Computed values

| formula | case | theory | remark | log10 of the rate of crossing the barrier in s⁻¹ (from the gas at 1 Torr, per free site, 25 °C) | log10 of the rate of crossing the barrier in s⁻¹ (from the gas at 1 Torr, per free site, 250 °C) | log10 of the rate of crossing the barrier in s⁻¹ (from the gas at 1 Torr, per free site, 600 °C) | log10 of the rate constant of crossing the barrier in s⁻¹ (from the adsorbed state, 25 °C) | log10 of the rate constant of crossing the barrier in s⁻¹ (from the adsorbed state, 250 °C) | log10 of the rate constant of crossing the barrier in s⁻¹ (from the adsorbed state, 600 °C) |
|---|---|---|---|---|---|---|---|---|---|
| F-terminated Si(100)-(2×1), one F per dimer atom | etch step (*Si)2(*SiF)GeF + HF(g) → (*Si)(*SiF)GeF2 + *SiH (HF breaking the Ge-Si back bond; Ge in place of the reacting Si atom), periodic surface cell, 1.18 nm² in area | transition-state theory on r2SCAN+rVV10 | this method missed its lab check on barriers | -16.9 | -8.4 | -3.8 | -16.0 | -3.7 | 2.9 |